Computed values

Formula & Case & Functional & Remark & Energy of the solute at its most stable segregation site minus that on a substitutional site in bulk NiAl [eV] \\
\hline
Ti_Al substitutional defect at the NiAl(110)/Ru(0001) coincidence-lattice interface & one solute atom per 0.93 nm², matched at 8:15 surface cells, rotated by 30°, Ru strained by -0.2% and -2.2% & PBEsol & not checked against measurements; an idealized interface, with no sites tried inside the Ru & -0.33 \\
Mo substituting for Al at the coincidence interface of NiAl(110) with O-terminated α-quartz SiO2(0001) & one solute atom per 1.74 nm², matched at 15:8 surface cells, rotated by 30°, SiO2 strained by 2.9% and 0.8% & r2SCAN & not checked against measurements; an idealized interface, with no sites tried inside the SiO2; the partner has distorted & -0.66 \\
Zn substituting for Ni at the Σ3 (111)[1$\bar{1}$0] symmetric tilt grain boundary in NiAl with the CsCl structure & one solute atom per 0.57 nm² & r2SCAN & not checked against measurements & -0.52 \\
Mo_Al at the CSL interface between NiAl(110) and wurtzite AlN(000$\bar{1}$) with N termination of the AlN & one solute atom per 0.93 nm², matched at 8:11 surface cells, rotated by 12.4°, AlN strained by 3.7% and -2.7% & r2SCAN & not checked against measurements; an idealized interface, with no sites tried inside the AlN & -0.52 \\